compound; space group; theory; electrons per atom (filled shells, La 5d); band centre from the Fermi level (filled shells, La 5d) [eV]; electrons per atom (filled shells, La 4f); band centre from the Fermi level (filled shells, La 4f) [eV]; electrons per atom (filled shells, Ir 5d); band centre from the Fermi level (filled shells, Ir 5d) [eV]
La3Ir4Ga7; C2/m; r2SCAN; 2.2; -2.95; 0.2; -1.82; 8.1; -2.57